DFT results

A Ga atom (bonded to 4 O; 3.27 Å from the defect) at an O vacancy holding two H (charge 0; as two H on metals; the missing O was bonded to 2 Ga and 1 Zn; nearest metals Ga at 1.8 Å, Zn at 2.0 Å, Zn at 3.0 Å, Zn at 3.1 Å and Ga at 3.2 Å) in a-GaZnO (Ga:Zn = 1:1) was studied in HSE06 on r2SCAN geometries (remark: such values missed their lab check; a learned potential made the glass; includes a lasting rearrangement of the glass), where its quadrupole coupling C_Q of ⁷¹Ga equals 6.2 MHz.
A C atom (bonded to 3 H and N) of intact adsorbed MeNH2 on amorphous HfO2 with 6.7 OH per nm² (coverage 0.84 per nm²) was studied in PBEsol ΔSCF on r2SCAN+rVV10 geometries (remark: its lab check passed, but had no case like this; one small patch, and a learned potential made the glass), where its core-level C 1s binding energy (from the vacuum level of the adsorbate-free surface, calibrated to one measured line) equals 290.70 eV.
InP:B (F-43m, N_B = 3.1×10²⁰ cm⁻³, 1.56% of In sites) (ordered neutral dopants, r2SCAN+rVV10 lattice parameters of the pristine host, spin-orbit coupling neglected) was studied in TASK on r2SCAN geometries (remark: not checked against measurements), where its shift on doping of the lowest level into which the conduction band edge splits equals -0.137 eV, its spectral weight of the lowest level into which the conduction band edge splits equals 83 %, its shift on doping of the second-lowest level into which the conduction band edge splits equals 0.376 eV and its spectral weight of the second-lowest level into which the conduction band edge splits equals 14 %.
Within DFT-PBEsol, the band of the bend of OH bonded to Ga and In (the lower in wavenumber of 2 such; one mode per cell) at the reacting site after the step O-GaMe2* + H2O → O-GaMe(OH)* + CH4 (earlier: GaMe3 binds at O-H and loses Me as CH4) on amorphous InGaZnO4 with 6.9 OH/nm² (1.2 nm² surface cell) (remark: not checked against measurements; one small patch, and a learned potential made the glass; the product may have lower forms) is found to have an infrared intensity (per cell, field normal to the surface) of 2.9 km/mol.
(Zn, Ti)-codoped w-AlN with Zn on 8.33% and Ti on 8.33% of cation sites ((0001) film, +1% biaxial strain, Al40Zn4Ti4N48 SQS cell, homogeneous polarization switching via the h-BN-like structure) was studied in DFT-r2SCAN (remark: not checked against measurements), where its switching barrier equals 293.4 meV per formula unit, its energy of the reversed state relative to the start, with the dopants left in place equals 3.6 meV per formula unit and its spontaneous polarization (half the charge switched along c) equals 125.5 μC/cm².
Within PBEsol on HSE06 geometries, a defect pair of Mg on the Al site and C on the O site in alpha-alumina (charge 0, spin 1/2, about C1 symmetry, nucleus: Al with 5 O at 1.79 to 2.06 Å and 1 C at 2.00 Å, 2.0 Å from the atom with the most spin) (remark: the isotropic part lacks core polarization) is found to have an isotropic ²⁷Al hyperfine coupling a of 16.5 MHz and an axial ²⁷Al hyperfine coupling b (A∥ = a + 2b) of 5.12 MHz.
Within rev-vdW-DF2, an ordered monolayer of the amine C10H6F17N (R-NH2 → RNH2*, R = 1H,1H,2H,2H-perfluorodecyl) on adsorbate-free Ru(0001) surface (3.17 × 10¹⁴ molecules/cm², 2 per cell) (remark: this kind of calculation missed its lab check) is found to have a monolayer thickness (from the uncoated surface's top atom to the molecules', not counting H) of 13.7 Å.
The band of the rock of CH2 bonded to C and Si (mixed with the rock of CH2 bonded to two C; one mode per cell) at the reacting site after the step Si-H* + Si(nPr)Cl3 → Si-Si(nPr)Cl2* + HCl on Si(100)-(2×1)-H phase with all dimers doubly occupied as H–Si–Si–H (1.2 nm² surface cell) was studied in DFT-PBEsol (remark: not checked against measurements; the product may have lower forms), where its infrared intensity (per cell, field normal to the surface) equals 13 km/mol.
the cleavage of the Zr-O bond in Zr(OSiH3)2(OH)-OSiH3 (a model cluster for Zr silicate) by aqueous HF (explicit solvation by 3 further H2O, 1 mol dm⁻³ etchant, mechanism in which the metal first coordinates the new ligand) was studied in LC-ωPBE-D3(BJ)/SMD//B3LYP-D4 (remark: this method missed its lab check; includes the metal's uptake of water; the metal may hold too few waters; forms with a further bridge, which can be much lower, were left out), where its Gibbs energy of the product complex relative to the separated reactants (25 °C) equals -40.6 kJ/mol.
Within DD-r2SCAN, a defect pair of an interstitial H atom and Sn at a substitutional site in cubic diamond (carbon) (total spin moment of 0 μB in the +1 charge state and 1 μB in the 0 charge state) (remark: the pair isn't bound at some charges; such values missed their lab check) is found to have a relaxation energy (charge +1, from the geometry of charge 0) of 1.65 eV and a relaxation energy (charge 0, from the geometry of charge +1) of 0.85 eV.
one Ar atom on free-standing pristine monolayer 1H-WSe2 was studied in transition-state theory on r2SCAN+rVV10 (remark: not checked against measurements; bonds of the sheet break open; new bonds form within the sheet; assumes that the spin changes freely; rough, by a factor of ten or more; no tunnelling), where its log10 of the rate of crossing the barrier through the sheet in s⁻¹ (per opening, from the gas at 1 bar, 25 °C) equals -165.1, its log10 of the prefactor for crossing the barrier through the sheet in s⁻¹ (per opening, from the gas at 1 bar, 25 °C) equals 5.5, its log10 of the rate of crossing the barrier through the sheet in s⁻¹ (per opening, from the gas at 1 bar, 400 °C) equals -69.8 and its log10 of the prefactor for crossing the barrier through the sheet in s⁻¹ (per opening, from the gas at 1 bar, 400 °C) equals 5.7.
A surface W atom (bonded to H and 10 W, and to C of the adsorbate; level with the adsorbate-free surface's top heavy atom; one of 2 alike) beside intact adsorbed tricarbonyl(1,3-cyclohexadiene)ruthenium on bare W(110) (coverage 0.88 per nm²) was studied in r2SCAN+rVV10 (remark: partly dissociated, with a bond stretched by over 18%), where its bond length W-H equals 1.95 Å, its shortest bond length W-W equals 2.65 Å, its longest bond length W-W equals 3.17 Å and its bond length W-C (to the adsorbate) equals 2.32 Å.